| formula | symmetry | functional | result | lab value |
|---|---|---|---|---|
| TlScS$_{2}$ | R3m | DFT-HSE06 | magnetic moment 0.00 μB per atom | - |
| CsBaI$_{3}$ | Cmcm | DFT-HSE06 | calculated band gap 4.59 eV | - |
| Sc$_{2}$Ti$_{2}$B$_{5}$C | R$\bar{3}$m | DFT-r2SCAN | density 4.03 g/cm³; cohesive energy 6.53 eV/atom; states at Fermi level 0.256 per eV per atom | - |
| LiLaO$_{2}$ | P2$_{1}$/c | DFT-PBE | density 5.55 g/cm³ | - |
| CoGe | Pnma | DFT-r2SCAN | bulk modulus 149 GPa | - |
| w-BN | P63mc | DD-r²SCANH | excess of the least direct gap over the band gap by DD-r2SCANH 3.50 eV | - |
| Ta$_{2}$WOs$_{3}$ | P6$_{3}$/mmc | DFT-r2SCAN | magnetic moment 0.00 μB per atom | - |
| CaCu5-type LaCu5 | P6/mmm | DFT-r2SCAN | formation energy -0.14 eV per atom | formation enthalpy = -75.7 kJ/mol (298 K) |
| beta-BaCu$_{4}$S$_{3}$ | - | DFT-r2SCAN | magnetic moment 0.00 μB per atom | - |
| KLu(SO$_{4}$)$_{2}$ | R$\bar{3}$ | DFT-r2SCAN | bulk modulus 20 GPa | - |
| Na$_{3}$AlAs$_{2}$ | Ibam | DFT-r2SCAN | magnetic moment 0.00 μB per atom | - |
| NaZnPO4 | P21/c | DFT-r2SCAN | density 3.19 g/cm³; energy above competing phases -37 meV/atom; cohesive energy 4.75 eV/atom | - |